| Formula | System | Functional | Remark | Result |
|---|---|---|---|---|
| silicon-rich amorphous SiN:H network in which H makes up 13% of the atoms (Si52N56H16 cell) | reaction Si-H + HF → Si-F + H2 of one molecule with one Si-H bond, at one 1.47 Å bond picked as typical, with the attacked Si bonded to 1 H and 3 N, and the leaving H to 1 Si, in the product | r²SCAN+rVV10 | the glass is a bond-switching model | QTAIM charge of the attacked Si center 3.17 e; net atomic charge of the molecule's F from Bader analysis -0.87 e |
| amorphous In-Ga-Zn-O (In:Ga:Zn = 2:3:1) | O atom (bonded to 2 In and 1 Ga; 3.77 Å from the defect) at an O vacancy holding two H (charge 0; as two H on metals; the missing O was bonded to 2 In, 1 Ga and 1 Zn; nearest metals In at 1.8 Å, Ga at 2.1 Å, Zn at 2.4 Å, In at 2.4 Å and In at 3.4 Å) | r²SCAN | such values missed their lab check; a learned potential made the glass | ¹⁷O C_Q 5.40 MHz; EFG asymmetry parameter η 0.42 |